* Au3In2(0001) slab (space group P-3m1): r2SCAN+rVV10 E_vac − EF 4.3 eV
* BiPdSbO6 (space group P312): AMSET without the carriers' screening of phonons (r2SCAN's bands fitted to HSE06's, with spin-orbit coupling) Fröhlich scattering fraction for electrons in the impurity-free crystal at 600 K 99 %, n-type power factor anisotropy at 600 K (AMSET, best-axis peak over worst-axis value at the same doping) 1.0, peak n-type thermoelectric power factor S²σ at 600 K along the most favorable axis, from AMSET 2.6 μW/(cm K²), σ (AMSET, ne = 10¹⁹ cm⁻³, T = 600 K) 20 S/cm, AMSET-calculated mobility at 600 K for an electron concentration of 10¹⁹ cm⁻³ 13 cm² V⁻¹ s⁻¹